- trigonal B2CCo9Sn3 (P-3m1): PET-OMat-S (machine-learned potential) atomic volume 11 Å³ per atom
- tetragonal NiSe4Y5 (I4/m): MACE-MPA-0 (machine-learned potential) atomic volume 24 Å³ per atom